Simulation summary

Calculations on the Y vacancy on Al-terminated D019 Al3Y(10-11) (ideal cut, lowest-energy termination) with RPBE (remark: the same calculation in r2SCAN missed its lab check on pure metals' adatoms; its lowest form is Al vacancy plus Al on Y's site; a lower path may exist; may not be converged with the cell's size; this ideal face wouldn't be stable in equilibrium) yield an Em∥, migration barrier in the [010] direction of 2.78 eV, a ΔEf + ΔEm for diffusive transport along [010], stoichiometric crystal at 300 °C of 3.20 eV and a transition-state energy above the lowest-lying metastable state on the migration path along [010] of 2.36 eV.
Calculations on interstitial Mg (Mg_i) diffusion in argutite (GeO2) (path: the lowest for long-range travel along one line, charge +2) with hybrid DFT (HSE06) (remark: not checked against measurements) yield a migration barrier Em of 0.38 eV, a pressure derivative of the migration barrier, dE_m/dP of 1.4 Å^3, a ∂Em/∂ε_biax in the (001) plane, tensile strain positive of -47 meV/% and a slope of the hopping barrier versus tensile strain for uniaxial loading along [100] of -13 meV/%.
Calculations on interstitial N (N_i) diffusion in Si (path: the lowest for long-range travel, charge -1) with DFT (PBEsol) yield a migration barrier Em of 0.14 eV.
With RPBE, we obtain for diffusion of the Al vacancy in bulk RuAl (remark: the same calculation in r2SCAN missed its lab check; not relaxed in its magnetic state) a migration activation energy of 2.48 eV.
With DFT (r2SCAN), we obtain for interstitial Pt in Pt2Al3 (P-3m1) (remark: this method missed its lab check on diffusion in compounds; a lower path may exist) a migration barrier along c of 3.29 eV and a c-axis diffusion activation energy Q, E_f + Em, stoichiometric composition at 300 °C of 4.78 eV.
With hybrid DFT (HSE06), we obtain for interstitial Mg (Mg_i) diffusion in theta-Al2O3 (path: the lowest for long-range travel along one line, charge +2) (remark: not checked against measurements) a migration barrier Em of 0.48 eV.
With DFT (PBEsol), we obtain for diffusion of the pair of substitutional Fe and a vacancy on Ti sites in bulk rock-salt TiN (remark: not checked against measurements) a migration activation energy of 3.16 eV.
With HSE06 on r2SCAN geometries, we obtain for Ti migration by the interstitial mechanism in Mo2N (I41/amd) (remark: not checked against measurements; the host's order may not be its lowest; the perfect host can distort, which makes this less sure; a lower, rearranged form of the interstitial may be missing; a lower path may be missing; a hybrid on so coarse a k-mesh is unreliable in a metal) an energy barrier for migration parallel to [100] of 0.49 eV.